Computed values

At the r2SCAN meta-GGA level, LiC6 [Cmmm] shows a plasma energy ħω_p (r2SCAN) of 5.39 eV, a ρ(300 K) for 8 nm × 8 nm wire from r2SCAN of 14.4 micro-ohm cm, a r2SCAN electron-phonon resistivity at 77 K in the Ziman approximation of 0.54 micro-ohm cm, a r2SCAN Drude scattering time τ at 300 K of 30.5 fs, a phonon-limited (1/ρ)(dρ/dT) at T = 300 K from r2SCAN of 0.582 % per K and a r2SCAN electrical resistivity anisotropy ratio (max/min) of 4.91. As measured, LiC6 (P6/mmm) has a plasma energy of 5.5 eV (in the basal plane, optical reflectance).
According to r2SCAN meta-GGA, NaBe2AlO4 [R-3m] has a modulus of elasticity in shear of 133 GPa and a tensile modulus of 320 GPa.
According to HSE06+D3, BaMgCdAs2 [Cmme] has a formation energy from the elements of -0.93 eV/atom.
According to r²SCAN+U, Cr12O17 [C2] has a modulus of elasticity in shear of 111 GPa and a tensile modulus of 282 GPa.
According to r2SCAN meta-GGA, the (120) surface of LiAl2NbN4 [Pmn21] has a specific surface energy of 1.88 J m⁻².
At the r2SCAN meta-GGA level, Ba2BiCdO6 [Fm-3m] shows a modulus of elasticity in shear of 57 GPa and a tensile modulus of 146 GPa.
According to r²SCAN+U, HfTiO4 [Cmmm] has a theoretical energy gap of 2.68 eV. In experiments on HfTiO4 (orthorhombic, Pbcn), the optical gap is 3.42 eV (film, annealed, indirect allowed transition, XPS Hf:Ti 0.38:0.62, optical absorption).
At the r2SCAN meta-GGA level, Pb2SnO6 [C2/m] shows a ρ of 8.27 g/cc, an E_hull (compound itself excluded from the hull) of 56 meV per atom and an E_coh of 4.05 eV/atom.
According to r2SCAN meta-GGA, the (10-11) face of AlB2-type YB2 [P6/mmm] has a vacuum work function of 3.20 eV.
According to r2SCAN meta-GGA, the (2 2 1) face of Pd3Pt2In3 [Cmmm] has a vacuum work function of 4.70 eV.
At the r²SCAN+rVV10 level, the (0001) face of Sc4Te3I2 [P-3m1] shows a vacuum work function of 3.60 eV.
According to r2SCAN meta-GGA, Ca3AgHClF3 [Imm2] has a volume per atom of 17.6 A^3/atom.